Compound & Space group & System & Functional & Remark & Result \\
\hline
quartz (silicon(IV) oxide) & P3$_{2}$21, no. 154 & Mg$_\text{Si}$-P$_\text{Si}$ pair, net spin moment: 1 μB for charge -2, 0 μB for charge -3 & HSE06 & one charge is never the lowest (negative U); the pair isn't bound at some charges; an unsure charge correction & configuration coordinate displacement ΔQ for the -2/-3 transition 6.36 amu^½ Å; largest atomic displacement between the -2 and -3 charge states 1.12 Å \\
rutile TiO2 & P42/mnm & Ga on Ti's site next to Ga on Ti's site, charge -1, spin 1/2, about C2 symmetry & r²SCAN on HSE06 geometries & this charge is never the stable one & total gallium spin population -0.01 electrons; total oxygen spin population 1.07 electrons; total titanium spin population -0.06 electrons \\
free-standing HfO$_{2}$ slab (parent phase: polar orthorhombic Pca21, orientation: (111), cation layers: 3) & - & polar c axis, 4 O replaced with F (2 F per O) on each face of a 45 Å² surface cell & one-shot HSE06 on r²SCAN+rVV10 orbitals and geometries & not checked against measurements; includes the effect of the field from its faces' net charge; it may have no barrier to the lower form; only metastable & surface excess energy per unit area, averaged over the top and bottom surfaces and referenced to the crystal and free HF and H$_{2}$O at 0 K -0.765 J m-2; relative energy (references: monoclinic P21/c bulk, free HF and free H$_{2}$O, 0 K) -285.5 meV per cation; oxygen-to-fluorine substitution energy of the bare film per O replaced by 2 F (reactant HF, byproduct H$_{2}$O, negative if favorable) -1.440 eV \\
cubic yttrium sesquioxide & Ia$\bar{3}$, no. 206 & Ca$_\text{Y}$-Ge$_\text{Y}$ pair, charge +2, spin 1, on the Y site with 6 O at a mean 2.28 Å and the Y site with 6 O at a mean 2.28 Å, about C1 symmetry, nucleus: Ge with 4 O at 1.78 to 1.80 Å, part of the defect, 2.91 Å from the atom with the most spin & HSE06 & the isotropic part lacks core polarization & ⁷³Ge Fermi contact hyperfine interaction 0.99 MHz; uniaxial part (A∥ − A$_{iso}$)/2 of the Ge-73 hyperfine tensor -0.03 MHz \\
V on Si's site with added H near the interface of nitrided SiO2 on the polar faces of 4H-SiC & - & 3.1 Å into the 4H-SiC from interface 1 (4H-SiC Si face (0001), SiO$_{2}$ nitrided) & HSE06 & one site in one model; not checked against measurements & +2/+1 CTL referenced to the 4H-SiC VBM 0.68 eV; +1/0 CTL referenced to the 4H-SiC VBM 1.31 eV; 0/-1 CTL referenced to the 4H-SiC VBM 2.25 eV; -1/-2 CTL referenced to the 4H-SiC VBM 2.33 eV \\
surface obtained from bare a-Al$_{2}$O$_{3}$ by exchanging 2.7 O per nm² for 2 Br apiece & - & in-plane supercell area: 1.11 nm2 & HSE06//r²SCAN+rVV10 & a rebuilt layer, which a real surface needn't reach; one patch of a glass that a learned potential made & vacuum potential energy step change from the unmodified surface, relative to the deep-slab potential 0.67 eV \\
γ-InSe (R3m) with Br on 3.12% of the Se sites (5.3×10²⁰ cm⁻³) & - & bulk layered crystal, periodic array of neutral dopants, site beside 3 In (in its layer's upper half, along z), at the undoped r2SCAN+rVV10 lattice, site symmetry 3m, no spin-orbit coupling & HSE06 on r²SCAN+rVV10 geometries & this method missed its lab check; another form is close in energy, and other methods may prefer it & computed change in E$_{g}$ on adding as many electrons to the undoped host in jellium -0.030 eV \\
amorphous In-Zn oxide (In:Zn = 1:1) & - & In atom (bonded to 5 O; 3.42 Å from the defect) at interstitial H (charge -1; as a hydroxyl; nearest metals Zn at 2.3 Å, Zn at 2.5 Å, In at 2.8 Å, Zn at 3.3 Å and In at 3.3 Å) & r2SCAN & not checked against measurements; a learned potential made the glass; it may ionize in a larger cell; metals trap two of the electrons, and in HSE06 such forms are almost never as stable as charge +1; without the cell's charged background, about 0.2 eV higher per unit of positive charge; with the core hole its sign may differ & initial-state indium 1s core-electron binding energy minus its mean value in the film without defects -0.07 eV; change in the atom's initial-state In 1s binding energy on introducing the defect -0.41 eV \\
the reaction CH3OH* → CH3* + OH* on Mo(110) precovered with 1.7 PhEt per nm² & - & 1.75 nm² cell, PhEt: ethylbenzene & optB88-vdW//rev-vdW-DF2 & the same calculation in rev-vdW-DF2 missed its lab check on clean surfaces' barriers; the search may have missed a lower arrangement of the layer & activation energy from the adsorbed reactant 0.98 eV; activation barrier for the back reaction starting from separately adsorbed products 2.87 eV; energy of the activated complex relative to the reactant in the gas phase 0.31 eV \\
vapor-phase oxidative addition (OA) step Ir(CH$_{2}$CHCH$_{2}$)(CO)$_{2}$ + CH$_{3}$OH → IrH(CH$_{2}$CHCH$_{2}$)(CH$_{3}$O)(CO)$_{2}$ & - & - & PBE0-D3(BJ)//ωB97X-D3(BJ) & the same calculation in ωB97M-V missed its lab check on transition metals' reaction enthalpies & Δ$_{r}$H(298 K) 23.6 kJ/mol \\
missing oxygen atom in amorphous In-Ga oxide with an In-to-Ga atomic ratio of 1:2 & - & 180-atom supercell, sample 4 & HSE06 + transition-state theory with r²SCAN prefactors & a learned potential made the glass; not checked against measurements; corrected for the glass's own relaxation & log10 D$_{eff}$ [cm²/s] (T = 100 °C, E$_{F}$ = CBM, trapping at q = 0) -20.2; log10 D$_{eff}$ [cm²/s] (T = 200 °C, E$_{F}$ = CBM, trapping at q = 0) -16.0; log10 D$_{eff}$ [cm²/s] (T = 300 °C, E$_{F}$ = CBM, trapping at q = 0) -13.4; log10 D$_{eff}$ [cm²/s] (T = 400 °C, E$_{F}$ = CBM, trapping at q = 0) -11.5 \\
amorphous Ga2O3 & - & Ga atom (bonded to 4 O; to 5 O without the defect; 3.37 Å from the defect) at an O vacancy holding two H (charge 0; as two H on metals; the missing O was bonded to 3 Ga; nearest metals Ga at 1.9 Å, Ga at 2.2 Å, Ga at 2.6 Å, Ga at 2.7 Å and Ga at 2.9 Å) & r2SCAN & not checked against measurements; a learned potential made the glass; with the core hole its sign may differ & initial-state gallium 1s core-electron binding energy minus its mean value in the film without defects 0.26 eV; change in the atom's initial-state Ga 1s binding energy on introducing the defect 0.13 eV \\